LAK on r2SCAN geometries predicts that an O atom (bonded to 3 In; 3.98 Å from the defect) at interstitial H (charge +1; as a hydroxyl; nearest metals In at 2.6 Å, In at 2.6 Å, In at 2.7 Å, In at 3.2 Å and In at 3.5 Å) in amorphous In-Ga-Zn-O (In:Ga:Zn = 4:1:1) (remark: such values missed their lab check; a learned potential made the glass; the structure isn't a minimum in HSE06) has an oxygen-17 quadrupolar coupling C_Q of 4.42 MHz. LAK on r2SCAN geometries gives an O atom (bonded to 3 Ga at 1.85 to 1.91 Å) in amorphous Ga-Zn oxide (Ga:Zn = 2:1) (defect-free, quenched sample 2) (remark: such values missed their lab check; a learned potential made the glass) an oxygen-17 quadrupolar coupling C_Q of 5.73 MHz. LAK on r2SCAN geometries predicts that an O atom (bonded to 2 In and 3 Zn; 3.04 Å from the defect) at an O vacancy holding two H (charge 0; as two H on metals; the missing O was bonded to 2 In and 1 Zn; nearest metals Zn at 1.9 Å, In at 2.0 Å, In at 2.1 Å, In at 3.1 Å and In at 3.4 Å) in amorphous In-Zn oxide (In:Zn = 1:1) (remark: such values missed their lab check; a learned potential made the glass; includes a lasting rearrangement of the glass) has an oxygen-17 quadrupolar coupling C_Q of 1.27 MHz. HSE06 on r2SCAN geometries gives an O atom (bonded to 3 Ga at 1.82 to 2.11 Å) in amorphous In-Ga-Zn-O (In:Ga:Zn = 1:4:1) (defect-free, quenched sample 2) (remark: such values missed their lab check; a learned potential made the glass) an oxygen-17 quadrupolar coupling C_Q of 6.18 MHz. LAK on r2SCAN geometries predicts that an O atom (neighbours Ga at 1.89 Å (which has 4 O), Ga at 1.93 Å (5 O), Zn at 2.15 Å (4 O), Zn at 2.22 Å (4 O); 2.39 Å from the defect) at interstitial H (charge -1; as H on metal; nearest metals Ga at 1.6 Å, Zn at 2.1 Å, Ga at 2.7 Å, Ga at 3.1 Å and Ga at 3.2 Å) in amorphous In-Ga-Zn-O (In:Ga:Zn = 1:2:1) (remark: such values missed their lab check; a learned potential made the glass; usually not the lowest form at this charge; includes a lasting rearrangement of the glass) has an oxygen-17 quadrupolar coupling C_Q of 2.56 MHz and a quadrupolar asymmetry of 0.79. HSE06 on r2SCAN geometries gives an O atom (bonded to 1 In, 1 Ga and 2 Zn; to 1 In, 1 Ga and 1 Zn without the defect; 2.53 Å from the defect) at interstitial H (charge -1; as a hydroxyl; nearest metals Zn at 2.3 Å, Zn at 2.5 Å, In at 2.6 Å, In at 2.6 Å and Ga at 3.0 Å) in amorphous InGaZnO4 (cooled at 3 K/ps) (remark: such values missed their lab check; a learned potential made the glass; it may ionize in a larger cell; metals trap two of the electrons, and in HSE06 such forms are almost never as stable as charge +1) an oxygen-17 quadrupolar coupling C_Q of -2.20 MHz. r²SCAN predicts that an O atom (bonded to 3 Ga; 2.74 Å from the defect) at an O vacancy holding one H (charge -1; as H on metal; the missing O was bonded to 3 Ga; nearest metals Ga at 1.3 Å, Ga at 1.6 Å, Ga at 2.6 Å, Ga at 3.5 Å and Ga at 3.5 Å) in Ga2O3 with an amorphous structure (remark: such values missed their lab check; a learned potential made the glass; metals trap two of the electrons, and in HSE06 such forms are almost never as stable as charge +1) has an oxygen-17 quadrupolar coupling C_Q of 6.44 MHz and a quadrupolar asymmetry of 0.25. LAK on r2SCAN geometries gives an O atom (bonded to 2 In and 2 Zn; 3.02 Å from the defect) at interstitial H (charge -1; as a hydroxyl; nearest metals Zn at 2.4 Å, Zn at 2.5 Å, In at 2.6 Å, In at 2.6 Å and In at 2.8 Å) in amorphous In-Zn mixed oxide with a molar In-to-Zn ratio of 1:2 (remark: such values missed their lab check; a learned potential made the glass; it may ionize in a larger cell; metals trap two of the electrons, and in HSE06 such forms are almost never as stable as charge +1; includes a lasting rearrangement of the glass) an oxygen-17 quadrupolar coupling C_Q of 6.18 MHz. r²SCAN predicts that an O atom (bonded to 2 In and 1 Ga; 2.86 Å from the defect) at an O vacancy holding one H (charge +1; as H on metal; the missing O was bonded to 1 In and 2 Ga; nearest metals Ga at 1.7 Å, In at 2.2 Å, Ga at 2.8 Å, In at 3.4 Å and Ga at 3.6 Å) in amorphous In-Ga mixed oxide with a molar In-to-Ga ratio of 1:1 (remark: such values missed their lab check; a learned potential made the glass; includes a lasting rearrangement of the glass) has an oxygen-17 quadrupolar coupling C_Q of 5.40 MHz and a quadrupolar asymmetry of 0.24. LAK on r2SCAN geometries predicts that an O atom (bonded to 3 In and 1 Ga at 1.86 to 2.41 Å) in amorphous In-Ga-Zn-O (In:Ga:Zn = 2:2:1) (defect-free, quenched sample 8) (remark: such values missed their lab check; a learned potential made the glass) has an oxygen-17 quadrupolar coupling C_Q of -2.80 MHz. HSE06 on r2SCAN geometries gives an O atom (bonded to 3 Ga; 3.69 Å from the defect) at interstitial H (charge +1; as a hydroxyl; nearest metals Ga at 2.5 Å, Ga at 2.6 Å, In at 2.7 Å, In at 2.8 Å and In at 2.9 Å) in amorphous In-Ga mixed oxide with a molar In-to-Ga ratio of 2:1 (remark: such values missed their lab check; a learned potential made the glass) an oxygen-17 quadrupolar coupling C_Q of 5.52 MHz. r2SCAN with semicore states predicts that an O atom (bonded to 2 In and 2 Zn at 2.07 to 2.18 Å) in amorphous In-Ga-Zn oxide (In:Ga:Zn = 2:1:1) (defect-free, quenched sample 5) (remark: such values missed their lab check; a learned potential made the glass) has an oxygen-17 quadrupolar coupling C_Q of -3.40 MHz. HSE06 on r2SCAN geometries gives an O atom (bonded to 1 In, 1 Ga and 2 Zn; 3.37 Å from the defect) at an O vacancy (charge 0; the missing O was bonded to 1 Ga and 3 Zn; nearest metals Zn at 1.5 Å, Ga at 1.5 Å, Zn at 2.0 Å, Zn at 2.3 Å and Zn at 3.4 Å) in amorphous In-Ga-Zn-O (In:Ga:Zn = 1:3:6) (remark: such values missed their lab check; a learned potential made the glass) an oxygen-17 quadrupolar coupling C_Q of -3.40 MHz. r2SCAN with semicore states gives an O atom (bonded to 1 In, 1 Ga and 1 Zn at 1.83 to 2.03 Å) in amorphous In-Ga-Zn-O (In:Ga:Zn = 4:2:3) (defect-free, quenched sample 4) (remark: such values missed their lab check; a learned potential made the glass) an oxygen-17 quadrupolar coupling C_Q of 4.09 MHz. r²SCAN gives an O atom (bonded to 2 In and 2 Zn at 2.02 to 2.14 Å) in amorphous In-Ga-Zn-O (In:Ga:Zn = 2:1:2) (defect-free, quenched sample 3) (remark: such values missed their lab check; a learned potential made the glass) an oxygen-17 quadrupolar coupling C_Q of -1.48 MHz and a quadrupolar asymmetry of 0.64. r²SCAN gives an O atom (bonded to 3 In; to 4 In without the defect; 2.40 Å from the defect) at an O vacancy (charge +2; the missing O was bonded to 3 In and 1 Ga; nearest metals In at 2.4 Å, In at 2.4 Å, In at 2.7 Å, Ga at 3.0 Å and Ga at 3.5 Å) in amorphous In-Ga oxide (In:Ga = 3:1) (remark: such values missed their lab check; a learned potential made the glass; includes a lasting rearrangement of the glass) an oxygen-17 quadrupolar coupling C_Q of 5.49 MHz and a quadrupolar asymmetry of 0.54. r²SCAN gives an O atom (bonded to 1 Ga and 2 Zn; 3.10 Å from the defect) at an O vacancy (charge +2; the missing O was bonded to 1 In, 1 Ga and 2 Zn; nearest metals Zn at 1.7 Å, In at 2.3 Å, Ga at 2.5 Å, Zn at 3.1 Å and Zn at 3.3 Å) in amorphous In-Ga-Zn oxide (In:Ga:Zn = 1:1:2) (remark: such values missed their lab check; a learned potential made the glass; includes a lasting rearrangement of the glass) an oxygen-17 quadrupolar coupling C_Q of 6.09 MHz and a quadrupolar asymmetry of 0.24. LAK on r2SCAN geometries gives an O atom (bonded to 4 In; 2.85 Å from the defect) at interstitial H (charge -1; as H on metal; nearest metals In at 1.9 Å, In at 1.9 Å, Zn at 2.8 Å, Zn at 2.9 Å and In at 3.1 Å) in amorphous In-Zn oxide (In:Zn = 5:1) (remark: such values missed their lab check; a learned potential made the glass; usually not the lowest form at this charge; includes a lasting rearrangement of the glass) an oxygen-17 quadrupolar coupling C_Q of 1.43 MHz. HSE06 on r2SCAN geometries predicts that an O atom (bonded to 2 In and 2 Zn; to 2 In and 1 Zn without the defect; 3.56 Å from the defect) at an O vacancy (charge 0; the missing O was bonded to 2 In and 1 Zn; nearest metals In at 1.7 Å, Zn at 1.8 Å, In at 1.9 Å, In at 3.3 Å and Zn at 3.3 Å) in amorphous In-Ga-Zn-O (In:Ga:Zn = 3:1:1) (remark: such values missed their lab check; a learned potential made the glass; it may ionize in a larger cell; includes a lasting rearrangement of the glass) has an oxygen-17 quadrupolar coupling C_Q of 2.79 MHz. HSE06 on r2SCAN geometries predicts that an O atom (bonded to 2 Ga and 1 Zn; 3.35 Å from the defect) at an O vacancy holding two H (charge +2; as one H on metal and a hydroxyl; the missing O was bonded to 2 In, 1 Ga and 1 Zn; nearest metals Ga at 1.9 Å, Zn at 2.4 Å, In at 2.7 Å, In at 3.0 Å and In at 3.7 Å) in amorphous In-Ga-Zn oxide (In:Ga:Zn = 3:2:1) (remark: such values missed their lab check; a learned potential made the glass) has an oxygen-17 quadrupolar coupling C_Q of 3.22 MHz. r²SCAN gives an O atom (bonded to 4 Zn; 3.24 Å from the defect) at an O vacancy (charge 0; the missing O was bonded to 1 Ga and 3 Zn; nearest metals Zn at 1.5 Å, Ga at 1.7 Å, Zn at 2.0 Å, Zn at 3.1 Å and Zn at 3.2 Å) in amorphous Ga-Zn oxide (Ga:Zn = 1:2) (remark: such values missed their lab check; a learned potential made the glass) an oxygen-17 quadrupolar coupling C_Q of 1.89 MHz and a quadrupolar asymmetry of 0.67. LAK on r2SCAN geometries gives an O atom (bonded to 5 In; to 4 In without the defect; 2.51 Å from the defect) at an O vacancy holding one H (charge +1; as H on metal; the missing O was bonded to 4 In; nearest metals In at 1.8 Å, In at 2.6 Å, In at 2.6 Å, In at 3.6 Å and In at 3.6 Å) in In2O3 with an amorphous structure (remark: such values missed their lab check; a learned potential made the glass; includes a lasting rearrangement of the glass) an oxygen-17 quadrupolar coupling C_Q of 2.73 MHz. r2SCAN with semicore states predicts that an O atom (bonded to 1 In and 3 Zn at 1.96 to 2.14 Å) in amorphous In-Ga-Zn oxide (In:Ga:Zn = 3:1:2) (defect-free, quenched sample 4) (remark: such values missed their lab check; a learned potential made the glass) has an oxygen-17 quadrupolar coupling C_Q of 3.35 MHz. LAK on r2SCAN geometries predicts that an O atom (bonded to 1 In and 3 Zn; 3.20 Å from the defect) at an O vacancy (charge +2; the missing O was bonded to 4 Zn; nearest metals Zn at 2.0 Å, Zn at 2.1 Å, Zn at 2.2 Å, Zn at 2.8 Å and Zn at 3.3 Å) in amorphous In-Ga-Zn-O (In:Ga:Zn = 1:1:4) (remark: such values missed their lab check; a learned potential made the glass) has an oxygen-17 quadrupolar coupling C_Q of 3.83 MHz. r2SCAN with semicore states gives an O atom (bonded to 1 In and 2 Ga at 1.84 to 2.13 Å) in amorphous In-Ga-Zn-O (In:Ga:Zn = 1:3:2) (defect-free, quenched sample 4) (remark: such values missed their lab check; a learned potential made the glass) an oxygen-17 quadrupolar coupling C_Q of 5.28 MHz. LAK on r2SCAN geometries predicts that an O atom (bonded to 1 In and 2 Zn; to 2 In and 2 Zn without the defect; 3.15 Å from the defect) at an O vacancy (charge 0; the missing O was bonded to 1 In, 1 Ga and 2 Zn; nearest metals Zn at 1.7 Å, In at 1.7 Å, Ga at 2.0 Å, Zn at 2.4 Å and Zn at 3.5 Å) in amorphous In-Ga-Zn-O (In:Ga:Zn = 2:1:3) (remark: such values missed their lab check; a learned potential made the glass; it may ionize in a larger cell; includes a lasting rearrangement of the glass) has an oxygen-17 quadrupolar coupling C_Q of 3.72 MHz. r²SCAN predicts that an O atom (bonded to 2 In and 1 Zn; 3.09 Å from the defect) at an O vacancy holding one H (charge -1; as H on metal; the missing O was bonded to 3 In; nearest metals In at 2.0 Å, In at 2.0 Å, In at 2.2 Å, In at 3.3 Å and In at 3.8 Å) in amorphous In-Zn oxide (In:Zn = 2:1) (remark: such values missed their lab check; a learned potential made the glass; the structure isn't a minimum in HSE06; it may ionize in a larger cell; metals trap two of the electrons, and in HSE06 such forms are almost never as stable as charge +1; includes a lasting rearrangement of the glass) has an oxygen-17 quadrupolar coupling C_Q of 4.28 MHz and a quadrupolar asymmetry of 0.80. LAK on r2SCAN geometries predicts that an O atom (bonded to 3 Ga; 2.98 Å from the defect) at an O vacancy (charge 0; the missing O was bonded to 3 Ga; nearest metals Ga at 1.5 Å, Ga at 1.8 Å, Ga at 2.1 Å, Ga at 3.2 Å and Ga at 3.5 Å) in amorphous In-Ga mixed oxide with a molar In-to-Ga ratio of 1:5 (remark: such values missed their lab check; a learned potential made the glass) has an oxygen-17 quadrupolar coupling C_Q of 6.81 MHz. r²SCAN gives an O atom (bonded to 2 Ga and 1 Zn; 2.96 Å from the defect) (the higher in coupling of 2 such) at an O vacancy holding one H (charge +1; as H on metal; the missing O was bonded to 1 Ga and 3 Zn; nearest metals Zn at 1.7 Å, Zn at 1.8 Å, Zn at 2.6 Å, Ga at 3.2 Å and Ga at 3.2 Å) in amorphous Ga-Zn mixed oxide with a molar Ga-to-Zn ratio of 1:1 (remark: such values missed their lab check; a learned potential made the glass; includes a lasting rearrangement of the glass) an oxygen-17 quadrupolar coupling C_Q of 5.26 MHz and a quadrupolar asymmetry of 0.55.